Calculated properties

MACE-MPA-0+D3(BJ) (machine-learned potential) run on ZrSn2S3Se3 (Cm) finished: B0 = 30 GPa
PBEsol run on TaNbSb2 (Imm2), (010) surface, 7.4 Å film finished: surface formation energy = 1.90 J m⁻²